Simulation summary

| crystal | case | theory | remark | initial-state Ga 1s binding-energy shift (relative to its element's mean in the defect-free film) [eV] | initial-state Ga 1s binding-energy shift (relative to the same atom without the defect) [eV] |
|---|---|---|---|---|---|
| a-GaZnO (Ga:Zn = 5:1) | Ga atom (bonded to 5 O; 3.67 Å from the defect) at an O vacancy holding one H (charge +1; as H on metal; the missing O was bonded to 3 Ga; nearest metals Ga at 1.6 Å, Ga at 1.9 Å, Ga at 2.3 Å, Ga at 3.2 Å and Ga at 3.6 Å) | DFT-r2SCAN | not checked against measurements; a learned potential made the glass; includes a lasting rearrangement of the glass; without the cell's charged background, about 0.2 eV higher per unit of positive charge; with the core hole its sign may differ | 0.02 | 0.34 |
| amorphous In-Ga-Zn oxide (In:Ga:Zn = 1:4:1) | Ga atom (bonded to 4 O; 3.47 Å from the defect) at an O vacancy (charge +2; the missing O was bonded to 3 Ga; nearest metals Ga at 2.4 Å, Ga at 2.7 Å, Ga at 2.9 Å, Ga at 3.3 Å and Ga at 3.5 Å) | DFT-r2SCAN | not checked against measurements; a learned potential made the glass; without the cell's charged background, about 0.2 eV higher per unit of positive charge; with the core hole its sign may differ | 0.40 | 0.22 |
| amorphous Ga2O3 | Ga atom (bonded to 6 O; to 5 O without the defect; 3.90 Å from the defect) at interstitial H (charge -1; as H on metal; nearest metals Ga at 1.5 Å, Ga at 2.2 Å, Ga at 2.7 Å, Ga at 2.8 Å and Ga at 2.9 Å) | DFT-r2SCAN | not checked against measurements; a learned potential made the glass; usually not the lowest form at this charge; without the cell's charged background, about 0.2 eV higher per unit of positive charge; with the core hole its sign may differ | -0.18 | -0.54 |
| a-GaZnO (Ga:Zn = 2:1) | Ga atom (neighbours O at 1.88, 1.89, 1.91 and 2.34 Å; H at 1.58 Å; nearest metal Zn at 2.75 Å; 1.58 Å from the defect) at interstitial H (charge -1; as H on metal; nearest metals Ga at 1.6 Å, Zn at 1.9 Å, Ga at 3.0 Å, Ga at 3.3 Å and Ga at 3.6 Å) | DFT-r2SCAN | not checked against measurements; a learned potential made the glass; usually not the lowest form at this charge; includes a lasting rearrangement of the glass; without the cell's charged background, about 0.2 eV higher per unit of positive charge; with the core hole its sign may differ | 0.18 | 0.09 |